Calculated properties

| formula | symmetry | theory | largest linear electro-optic coefficient [pm/V] | maximum electro-optic figure of merit n³r [pm/V] | largest electro-optic n³r normalised to the permittivity along the field [pm/V] |
|---|---|---|---|---|---|
| rhombohedral Tl3AsSe3 | R3m, #160 | r2SCAN and r2SCAN+rVV10 | 7.12 | 237 | 10.1 |